Simulation summary

hydroxylated SnO2(110) surface of rutile carrying 4.7 terminal plus 4.7 bridging OH per nm², surface Sn atom (bonded to 5 O, and to O of the adsorbate; 1.9 Å below the adsorbate-free surface's top heavy atom) beside the adsorbed product of the step OH* + HCOOH → O2CH* + H2O, surface coverage 0.78 nm⁻² | HSE06 ΔSCF on r2SCAN+rVV10 geometries (remark: its lab check passed, but had no case like this; the product may have lower forms) | tin 3d5/2 core-electron binding energy shift (ΔCEBE) from the same level in the substrate 0.28 eV